When monoclinic V₂RuPt₈ (space group #12) is calculated with r²SCAN, the minimum vanadium–platinum bond distance d_min is 2.66 angstrom and the minimum ruthenium–platinum bond distance d_min is 2.75 angstrom.